DFT results

## FePaV2O8 [Cm]
r²SCAN+U results
conduction-band effective mass along b: 4.6 m_0
m_e* (⊥ bc): 5.3 m_0
effective electron mass in the c direction: 15 m_0

## BaCaCrF7 [P21/c]
r²SCAN+U results
a-axis electron effective mass: 6.9 m_0
conduction-band effective mass along b: 14 m_0
m_e* (⊥ ab): 20 m_0

## Cs2Rb2CdP2 [R-3m]
r²SCAN+rVV10 results
electron mass m* in the basal (ab) plane: 0.33 m_0
effective electron mass in the c direction: 0.24 m_0

## K2MoOCl5 [Pnma]
r²SCAN+U+rVV10 results
conduction-band effective mass along b: 7.1 m_0
effective electron mass in the c direction: 13 m_0

## Cd4Te3S [Pmn21]
r²SCAN+rVV10 results
effective electron mass in the c direction: 0.11 m_0
conduction-band effective mass along b: 0.12 m_0
a-axis electron effective mass: 0.12 m_0

## KNa3Cu2P2 [Pm]
r²SCAN results
conduction-band effective mass along b: 0.14 m_0
electron effective mass m_e* at 5° from the (001) normal: 0.46 m_0
m_e* at 5° from a: 1.0 m_0

## CsK2B4PO10 [P-1]
r²SCAN results
effective electron mass at 9° to the [011] direction: 0.50 m_0
effective electron mass at 24° to the [11−1] direction: 0.59 m_0
effective mass of conduction electrons along a direction inclined 3° to the reciprocal lattice vector a*: 0.63 m_0

## Sc2GeI2 [R-3m]
r²SCAN+rVV10 results
electron mass m* in the basal (ab) plane: 0.32 m_0
effective electron mass in the c direction: 6.0 m_0

## Li2RuBr6 [P-31m]
r²SCAN+rVV10 results
electron mass m* in the basal (ab) plane: 2.4 m_0

## C13H20O2 [Cc]
r²SCAN+rVV10 results
electron effective mass in a direction tilted 2 degrees from the c axis: 3.2 m_0
conduction-band effective mass along b: 17 m_0
effective mass of conduction electrons along a direction inclined 2° to the reciprocal lattice vector a*: 47 m_0

## La3BiO4Se3 [Amm2]
r²SCAN results
a-axis electron effective mass: 0.11 m_0
conduction-band effective mass along b: 2.2 m_0
effective electron mass in the c direction: 5.8 m_0

## C19H16O [Cc]
r²SCAN+rVV10 results
conduction-band effective mass along b: 1.0 m_0
effective electron mass in the c direction: 2.4 m_0

## LaFe2PaO8 [I-4m2]
r²SCAN+U results
electron mass m* in the basal (ab) plane: 1.8 m_0

## BaAgScSeS2 [Cmcm]
r²SCAN results
a-axis electron effective mass: 0.51 m_0
effective electron mass in the c direction: 2.0 m_0
conduction-band effective mass along b: 2.4 m_0

## Mg3FeSi2O8 [Pmc21]
r²SCAN+U results
effective electron mass in the c direction: 0.59 m_0
conduction-band effective mass along b: 0.61 m_0
a-axis electron effective mass: 0.62 m_0

## TbTeI [Pmmn]
r²SCAN+rVV10 results
a-axis electron effective mass: 0.61 m_0
conduction-band effective mass along b: 0.65 m_0
effective electron mass in the c direction: 1.1 m_0